Calculated properties

- zinc-blende GeSi (space group F-43m), Pd on Ge's site: HSE shortest Pd–Si separation, defect charge +1 2.37 angstrom, distance of the Pd atom from the lattice site, charge +1 0.07 angstrom